Computed values

According to harmonic transition-state theory on r2SCAN+rVV10//rev-vdW-DF2, MoCl₅* → MoCl₄* + Cl* on Mo(321) (remark: the same calculation in rev-vdW-DF2 missed its lab check on barriers; the saddle has no imaginary mode on a rigid slab; it probably has a faster way to split; the saddle is mainly another motion than the bond's breaking; further bonds break past the saddle) has a log10 of the forward rate constant in s⁻¹ (200 °C) of 12.5, a log10 of the forward rate constant in s⁻¹ (300 °C) of 12.5, a log10 of the forward rate constant in s⁻¹ (400 °C) of 12.5, a log10 of the backward rate constant in s⁻¹ (300 °C, per site at unit coverages) of 0.7 and a log10 of the reaction probability per collision from the gas (300 °C) of 0.0.
According to harmonic transition-state theory on r2SCAN+rVV10//rev-vdW-DF2, CH₃C(CH)OH* → CH₂C(CH)OH* + H* on Ru(101̄5) (remark: the same calculation in rev-vdW-DF2 missed its lab check on barriers) has a log10 of the forward rate constant in s⁻¹ (200 °C) of 9.8, a log10 of the forward rate constant in s⁻¹ (300 °C) of 10.3, a log10 of the forward rate constant in s⁻¹ (400 °C) of 10.6 and a log10 of the backward rate constant in s⁻¹ (300 °C, per site at unit coverages) of 5.7.
According to harmonic transition-state theory on r2SCAN+rVV10//rev-vdW-DF2, loss of one H atom from adsorbed SiH₂F₂ to the surface, forming SiHF₂* and H*, on Si-terminated CoSi₂(111) (remark: the same calculation in rev-vdW-DF2 missed its lab check on barriers; the saddle is mainly another motion than the bond's breaking) has a log10 of the forward rate constant in s⁻¹ (200 °C) of 9.4, a log10 of the forward rate constant in s⁻¹ (300 °C) of 9.8, a log10 of the forward rate constant in s⁻¹ (400 °C) of 10.1, a log10 of the backward rate constant in s⁻¹ (300 °C, per site at unit coverages) of -0.2 and a log10 of the reaction probability per collision from the gas (300 °C) of -3.5.
At the harmonic transition-state theory on rev-vdW-DF2 level, the reaction SiH3Cl* → SiH3* + Cl* on Si/Ti-terminated C54-TiSi2(131) (axes a < b < c) (remark: this method missed its lab check on barriers; it probably has a faster way to split) shows a log10 of the forward rate constant in s⁻¹ (200 °C) of 10.6, a log10 of the forward rate constant in s⁻¹ (300 °C) of 11.0, a log10 of the forward rate constant in s⁻¹ (400 °C) of 11.2, a log10 of the backward rate constant in s⁻¹ (300 °C, per site at unit coverages) of 1.1 and a log10 of the reaction probability per collision from the gas (300 °C) of 0.0.
According to harmonic transition-state theory on RPBE//rev-vdW-DF2, loss of one H atom from adsorbed SiHBr₂ to the surface, forming SiBr₂* and H*, on Si-terminated NbSi₂(101̄2) has a log10 of the forward rate constant in s⁻¹ (200 °C) of 10.2, a log10 of the forward rate constant in s⁻¹ (300 °C) of 10.7, a log10 of the forward rate constant in s⁻¹ (400 °C) of 11.1 and a log10 of the backward rate constant in s⁻¹ (300 °C, per site at unit coverages) of 8.9.
At the harmonic transition-state theory on r2SCAN+rVV10//rev-vdW-DF2 level, acac loss from adsorbed AlH₂(acac), giving AlH₂* + acac*, on Ir(111) (acac: acetylacetonate) (remark: the same calculation in rev-vdW-DF2 missed its lab check on barriers; a bond is so stretched that an adsorbate may be little more than its pieces; the path may rise further; the barrier may be far too high, as the path may not begin at the reactant's lowest pose; only an estimate, as no saddle converged) shows a log10 of the forward rate constant in s⁻¹ (200 °C) of -29.3, a log10 of the forward rate constant in s⁻¹ (300 °C) of -22.2, a log10 of the forward rate constant in s⁻¹ (400 °C) of -17.2 and a log10 of the backward rate constant in s⁻¹ (300 °C, per site at unit coverages) of -8.3.
According to harmonic transition-state theory on rev-vdW-DF2, the dissociation of adsorbed CH₃CHCH to adsorbed CH₃CCH and H on Sc/Si-terminated ScSi(010) (unit cell with c < a < b) (remark: this method missed its lab check on barriers; the program warned about an electronic state) has a log10 of the forward rate constant in s⁻¹ (200 °C) of 2.6, a log10 of the forward rate constant in s⁻¹ (300 °C) of 4.5, a log10 of the forward rate constant in s⁻¹ (400 °C) of 5.8 and a log10 of the backward rate constant in s⁻¹ (300 °C, per site at unit coverages) of 6.3.
At the harmonic transition-state theory on r2SCAN+rVV10//rev-vdW-DF2 level, the reaction HCHO* → HCO* + H* on Ru/Si-terminated CsCl-type RuSi(110) (remark: the same calculation in rev-vdW-DF2 missed its lab check on barriers) shows a log10 of the forward rate constant in s⁻¹ (200 °C) of 8.3, a log10 of the forward rate constant in s⁻¹ (300 °C) of 9.1, a log10 of the forward rate constant in s⁻¹ (400 °C) of 9.7, a log10 of the backward rate constant in s⁻¹ (300 °C, per site at unit coverages) of 8.3 and a log10 of the reaction probability per collision from the gas (300 °C) of -0.1.
According to harmonic transition-state theory on rev-vdW-DF2, the reaction Sc(C2H5)Cp2* → ScCp2* + C2H5* on Al/Sc-terminated Al3Sc(111) (remark: this method missed its lab check on barriers; the saddle has no imaginary mode on a rigid slab) has a log10 of the forward rate constant in s⁻¹ (200 °C) of 12.5, a log10 of the forward rate constant in s⁻¹ (300 °C) of 12.5, a log10 of the forward rate constant in s⁻¹ (400 °C) of 12.5 and a log10 of the backward rate constant in s⁻¹ (300 °C, per site at unit coverages) of 7.7.
At the harmonic transition-state theory on RPBE//rev-vdW-DF2 level, the reaction Ni(iPr-dad)2* → Ni(CH3CH(CH2)NCHCHNCH(CH3)CH3)(iPr-dad)* + H* on Ni-terminated δ-Ni2Si(100) (axes b < a < c) (iPr-dad: 1,4-diisopropyl-1,4-diazabutadiene) (remark: the barrier may be too low, as DFT didn't follow the whole path; the reactant is unbound in this method, so this means little) shows a log10 of the forward rate constant in s⁻¹ (200 °C) of 4.0, a log10 of the forward rate constant in s⁻¹ (300 °C) of 5.5 and a log10 of the forward rate constant in s⁻¹ (400 °C) of 6.6.
At the harmonic transition-state theory on rev-vdW-DF2 level, B–Cl bond cleavage in adsorbed BCl on Co(0001), leaving B* and Cl* (remark: this method missed its lab check on barriers) shows a log10 of the forward rate constant in s⁻¹ (200 °C) of 2.1, a log10 of the forward rate constant in s⁻¹ (300 °C) of 3.9, a log10 of the forward rate constant in s⁻¹ (400 °C) of 5.1 and a log10 of the backward rate constant in s⁻¹ (300 °C, per site at unit coverages) of 6.4.
At the harmonic transition-state theory on optB88-vdW//rev-vdW-DF2 level, SiClF₃(ads) → SiClF₂(ads) + F(ads) on CoSi(100) with mixed Co/Si termination (remark: the same calculation in rev-vdW-DF2 missed its lab check on barriers; only an estimate, as no saddle converged) shows a log10 of the forward rate constant in s⁻¹ (200 °C) of 5.9, a log10 of the forward rate constant in s⁻¹ (300 °C) of 6.9, a log10 of the forward rate constant in s⁻¹ (400 °C) of 7.7, a log10 of the backward rate constant in s⁻¹ (300 °C, per site at unit coverages) of 1.3 and a log10 of the reaction probability per collision from the gas (300 °C) of -5.2.